Calculated properties

evGW0@r2SCAN predicts that ordered GaAs$_{0.8}$Sb$_{0.2}$ (I$\bar{4}$) has a calculated largest energy gap near the Fermi level of 1.305 eV and a calculated E$_{LUMO}$ − E$_{HOMO}$ of 1.305 eV.
r2SCAN+D3(BJ) gives a (1 1 0) slab of Sr$_3$Bi$_2$O (Cmcm) (7.5 Å thick) an E$_{vac}$ − E$_F$ of 2.5 eV.
DFT-PBEsol predicts that a (0 1 0) slab of Hf$_2$NiSi$_2$ (C2/m) (7.7 Å thick) has a γ$_{surf}$ of 2.6 J/m².
DFT-PBEsol predicts that As incorporated on the S sublattice (AsS) in a sheet of WSTe (1 out of 12) has a calculated largest energy gap near the Fermi level of 1.121 eV and a calculated E$_{LUMO}$ − E$_{HOMO}$ of 0.000 eV.
DFT-HSE06 predicts that Pb$_4$Cd$_3$SnSe$_8$ (Pm) has a calculated largest energy gap near the Fermi level of 0.743 eV and a calculated E$_{LUMO}$ − E$_{HOMO}$ of 0.743 eV.
mBEEF gives a (0 1 0) slab of AuCu$_5$ (Cmmm) (11.0 Å thick) (remark: doubtful) an electronic DOS in a window of about ±0.2 eV centered on the Fermi energy of 0.270 states/eV per atom.
PET-OMat-S (machine-learned potential) gives a (1 1 0) slab of ordered Zr$_{0.8}$Ti$_{0.2}$C (I4/mmm) (9.2 Å thick) a γ$_{surf}$ of 1.5 J/m².
DFT-PBEsol predicts that a (110)-oriented film of Mg$_3$RhCu$_2$ (≈9 Å thick, Mg → Ag substitution at the outermost Mg sites) (remark: doubtful) has an electronic DOS in a window of about ±0.2 eV centered on the Fermi energy of 0.418 states/eV per atom.
HSE06+D3(BJ) gives a 2D form of TaMoSe$_4$ (Pmma) (layer number N = 1) an E$_{vac}$ − E$_F$ of 5.7 eV.
DFT-r2SCAN predicts that a (1 0 1) slab of ThCr2Si2-type BaRu$_2$As$_2$ (3.9 Å thick) has an average distance from each atom to its closest neighbor of 2.586 Å, a height difference between the highest and lowest nuclei in the film of 2.831 Å and a shortest interatomic contact of 2.344 Å.
DFT-r2SCAN predicts that a (1 0 0) slab of MgGaAs (C2) (7.4 Å thick) has a VBM depth below vacuum of 4.6 eV.
DFT-r2SCAN gives Ti2TaAl9 (C2/m) a mean atomic volume of 16 Å³ per atom.